Computed values

Task: estimate the r2SCAN ΔSCF on r2SCAN+rVV10 geometries result for a Si atom (bonded to 2 H and 2 I, and to O of the surface) of intact adsorbed SiH2I2 on hydroxylated alpha-phase Al₂O₃ (0001) with 15.3 × 10¹⁴ bridging OH groups per cm² (at a coverage of 0.73/nm²) (remark: its lab check passed, but had no case like this).
Answer: binding energy E_b of the silicon 2p3/2 level with respect to the vacuum level of the surface without adsorbates (calibrated to one measured line) 105.90 eV

Q: What does TASK on r2SCAN geometries give for bulk SiGe (F-43m) in which 3.12% of the germanium sites are occupied by gallium (impurity density 7.3×10²⁰ cm⁻³) (atomically ordered alloy, neutral dopants on a regular lattice, r2SCAN cell of the dopant-free crystal, SOC off) (remark: not checked against measurements)?
A: The penetration of the Fermi level into the valence band is 0.322 eV and the conduction band edge energy measured from the Fermi level is 1.373 eV.

Task: estimate the PBE0-D3(BJ)//ωB97X-D3(BJ) result for the gas-phase dissociative electron attachment e⁻ + TeCl(OiPr) → Te(OiPr)⁻ + Cl (remark: not checked against measurements).
Answer: thermochemical threshold at 0 K 0.94 eV

Task: estimate the transition-state theory on optB88-vdW//r2SCAN+rVV10 result for the reaction MoOF3* + H2 → MoHF3(OH)* on amorphous TiO₂ surface of 4.1 OH/nm² carrying the O-MoOF₃* product of the MoOF₄ step O-H* + MoOF₄ → O-MoOF₃* + HF (1.46 nm² supercell, gas pressure 10 Pa) (remark: not checked against measurements; one patch of a glass that a learned potential made; the product can fall back, so it assumes a further step that takes 1 s; the reference surface relaxed to a lower form; with estimated vibrations).
Answer: common logarithm of the net per-site reaction rate in s⁻¹ at 150 °C, competition from other reactions ignored -23.4, common logarithm of the net per-site reaction rate in s⁻¹ at 250 °C, competition from other reactions ignored -21.2, common logarithm of the net per-site reaction rate in s⁻¹ at 350 °C, competition from other reactions ignored -19.7 and common logarithm of the net per-site reaction rate in s⁻¹ at 450 °C, competition from other reactions ignored -18.6

Task: estimate the one-shot HSE06 on r2SCAN+rVV10 orbitals and geometries result for a free-standing (112) film of 5 cation layers cut from tetragonal (P42/nmc) ZrO2 (indexed on a 3.6 × 3.6 × 5.2 Å cell, bare, held to its symmetry) (remark: not checked against measurements; keeps its phase only while its symmetry is held).
Answer: specific surface energy (mean of both faces) 1.65 J/m2 and relative energy with the bulk monoclinic (P21/c) phase set to zero 859.2 meV per cation

Q: What does r2SCAN+rVV10 give for a 3-atom W cluster on Si(111), with one CH3 on each top Si atom (lowest form found, unreacted with the surface) (remark: this method missed its lab check; may include a change of the surface itself; rests on an intact structure that is metastable against reacting with the surface; the flat form isn't level)?
A: The energy gain per atom on clustering of isolated adatoms (positive if clustering is favorable) is 2.70 eV, the adatom detachment energy (one atom, final state an isolated adatom) is 4.29 eV, the energy per atom above the bulk-metal reference is 5.39 eV and the mean adsorption energy per atom relative to free atoms (positive = exothermic) is 2.96 eV.

Q: What does optB88-vdW//rev-vdW-DF2 give for α-Ta₅Si₃ [I4/mcm]?
A: The formation enthalpy is -0.52 eV per atom.
In experiments on Ta5Si3 (I4/mcm), the formation enthalpy is -335 kJ/mol, or -0.434 eV/atom (298 K).

Task: estimate the LC-ωPBE-D3(BJ)/SMD//B3LYP-D4 result for Si-O bond scission in Si(CH₃)₃-OSiH₃ (low-k SiCOH cluster model) by aqueous HF₂⁻ in the presence of NH₄⁺ (3 extra explicit H2O, [preassociated etchant] = 1 M, direct route, no adduct) (remark: this method missed its lab check).
Answer: ΔG of the reactant complex vs. separated reactants (25 °C) 32.2 kJ/mol, G(TS) − G(separated reactants) at 25 °C for forming Si-F, breaking Si-O and transferring H 77.9 kJ/mol and relative free energy of the product complex (PC) at 25 °C, with the sum of the isolated reactants set to zero 22.5 kJ/mol

Task: estimate the HSE06 on r2SCAN geometries result for an O atom (bonded to 1 In, 1 Ga and 2 Zn at 1.89 to 2.29 Å) in amorphous InGaZnO4 of low density (4.75 g/cm³) (defect-free, quenched sample 7) (remark: such values missed their lab check; a learned potential made the glass; the sign means little, as η is near 1).
Answer: ¹⁷O quadrupolar coupling constant C_Q 1.77 MHz

Q: What does DFT (r2SCAN) give for Nᵢ diffusion in IrSi [Pnma] (remark: not checked against measurements; reaching this path from the most stable site may cost more)?
A: The diffusion barrier along [010] without ZPE correction is 1.23 eV and the ZPE-corrected diffusion barrier along [010] is 1.19 eV.

Task: estimate the DFT-PBEsol result for orthorhombic Pca2_1 Hf₀.₅Zr₀.₅O₂ with Al and Ga on 3.12% and 3.12% of the cation sites and compensating V_O on 1.56% of the O sites (fully relaxed, one Hf₁₅Zr₁₅AlGaO₆₃ SQS, uniform shift-across (SA) switching path through Pbcm, O passing through the cation planes) (remark: the same calculation in r2SCAN+rVV10 missed its lab check; real films switch at far lower fields).
Answer: intrinsic coercive field from the maximum slope of the switching path, forward 16.5 MV/cm and intrinsic coercive field from max. dE/dP along the path, backward switching 15.1 MV/cm

Q: What does rev-vdW-DF2//r2SCAN+rVV10 give for the reaction Si2H5* → SiH* + SiH4(g) (elimination from an adsorbed fragment; the group's SiH3 leaves with one of its own H atoms) at two bonded surface atoms (Ge-Si2H5 and Ge-H) on Si(110) with H termination away from the reaction site (A = 1.25 nm² per surface cell) (remark: not checked against measurements)?
A: The net reaction energy to the desorbed, separated products is 1.81 eV.

Task: estimate the r2SCAN-D4/SMD//B3LYP-D4 result for the aqueous-phase reaction of HF₂⁻ with Si(OH)₃-SiH₃ (Si cluster model) that breaks the Si-Si bond (3 additional explicit water molecules, 1 M etchant, associative mechanism) (remark: this method missed its lab check).
Answer: Gibbs energy of activation at 25 °C taken as the largest increase from the reactants or any preceding minimum 48.0 kJ/mol and log10(k_Eyring/s⁻¹) per bond at 25 °C with 1 mol/L etchant 4.4

Task: estimate the rev-vdW-DF2 result for the decomposition of adsorbed CHNH to adsorbed HCN and adsorbed H on the silicon-terminated (101̄1) face of hexagonal MoSi₂.
Answer: r(N···H) of the scissile bond in the transition structure 1.49 Å, transition-state imaginary-mode wavenumber with immobile slab atoms, sign dropped 1130 1/cm, Q_ads^TS (Bader, net) -1.75 e and ΔZPE‡ (forward) -0.18 eV

Q: What does B2GP-PLYP-D3(BJ)//ωB97X-D3(BJ) give for the gas-phase dissociative ionization e⁻ + HfF4(NHMe2) → HfF4 + HNMe2⁺ + 2 e⁻ (remark: not checked against measurements)?
A: The thermochemical threshold at 0 K is 9.45 eV.

Task: estimate the BEEF-vdW on rescaled rev-vdW-DF2 geometries result for outward diffusion of H at the Al-terminated RuAl(100) surface (1.4 H atoms/nm², from its most stable site up to 2.15 Å deep to that on the surface) (remark: not checked against measurements; has an imaginary mode, so a lower structure may lie near).
Answer: overall barrier height excluding zero-point energy 0.53 eV